Computed values

K$_{5}$CmMo$_{4}$O$_{16}$ (P2/m) | r2SCAN shifted to the HSE06 gap | principal index of refraction at λ = 589 nm with vibration direction 51° from c: 1.87 | index of refraction for b-polarized light (589 nm): 1.87 | refractive index for 589 nm light polarised at an angle of 35° to the a-axis: 1.90
In$_{2}$RhY (Cmcm) | r2SCAN meta-GGA | bare Drude plasma energy: 4.42 eV | lowest of the three principal unscreened plasma energies: 4.27 eV | energy of the lowest plasmon mode: 12.69 eV | −ε′/ε″ (633 nm): 0.03 | solar-weighted absorptance of an optically thick sample: 43 % | luminous transmittance T$_{lum}$ for a 10 nm thin film: 29 %
L-cysteine form I (C$_{3}$H$_{7}$NO$_{2}$S) | r2SCAN+rVV10 | mean net atomic charge of C from Bader analysis: 0.66 e | mean net atomic charge of H from Bader analysis: 0.26 e | mean net atomic charge of O from Bader analysis: -1.29 e | mean net atomic charge of N from Bader analysis: -1.18 e | mean net atomic charge of S from Bader analysis: -0.05 e
Zn$_{4}$Zr$_{5}$Si$_{4}$ (I4/m) | r2SCAN meta-GGA | C16: -2.8 GPa
Fr3RhF6 (Fm-3m) | r2SCAN shifted to the HSE06 gap | direct absorption edge (α = 10 μm⁻¹): 7.73 eV | α$_{direct}$ at λ = 589 nm: 0.00 per μm | ideal solar cell efficiency η (thickness L = 0.5 μm, direct absorption): 0.0 %
Hf2TiNiCu2Al3 (Amm2) | r2SCAN meta-GGA | bare Drude plasma energy: 2.53 eV | lowest of the three principal unscreened plasma energies: 1.69 eV | energy of the lowest plasmon mode: 16.54 eV | solar-weighted absorptance of an optically thick sample: 43 % | luminous transmittance T$_{lum}$ for a 10 nm thin film: 22 % | hyperbolic bandwidth: 0.00 eV
FeP5O15 (P21/m) | r2SCAN+U+rVV10 | mean net atomic charge of Fe from Bader analysis: 2.10 e | mean net atomic charge of P from Bader analysis: 3.88 e | mean net atomic charge of O from Bader analysis: -1.43 e
SnGaY$_{2}$ (Amm2) | r2SCAN meta-GGA | distance between the nearest gallium and tin atoms: 2.78 Å | distance between the nearest yttrium and gallium atoms: 3.01 Å